First-principles data

BiAlO₃ [Pmc2₁, orthorhombic]; r2SCAN; minimum aluminum–oxygen bond distance d_min 1.80 Å; minimum bismuth–oxygen bond distance d_min 2.21 Å
cesium oxalate [P2₁/c, monoclinic]; r2SCAN; minimum carbon–oxygen bond distance d_min 1.26 Å; minimum cesium–oxygen bond distance d_min 3.08 Å
TiNbMo₆ [P4/mmm, tetragonal]; r2SCAN; smallest molybdenum–molybdenum separation d_min 2.74 Å; minimum niobium–molybdenum bond distance d_min 2.74 Å; minimum titanium–molybdenum bond distance d_min 2.74 Å
Y₃Cu₄As₄O₂ [I4/mmm, tetragonal]; r2SCAN; minimum yttrium–oxygen bond distance d_min 2.24 Å; minimum copper–arsenic bond distance d_min 2.41 Å; minimum yttrium–arsenic bond distance d_min 3.06 Å
Mg₂SnBi [P1, triclinic]; r2SCAN+rVV10; minimum magnesium–bismuth bond distance d_min 2.87 Å; minimum magnesium–tin bond distance d_min 2.89 Å
cubic potassium hexabromotellurate; r2SCAN+rVV10; minimum tellurium–bromine bond distance d_min 2.70 Å; minimum potassium–bromine bond distance d_min 3.76 Å
Ca₂Au₂In₃Ga [Cm, monoclinic]; r2SCAN; minimum gold–gallium bond distance d_min 2.71 Å; minimum gold–indium bond distance d_min 2.82 Å; minimum calcium–gold bond distance d_min 3.04 Å
MgVF₆ [C2, monoclinic]; r2SCAN+U; minimum vanadium–fluorine bond distance d_min 1.83 Å; minimum magnesium–fluorine bond distance d_min 1.98 Å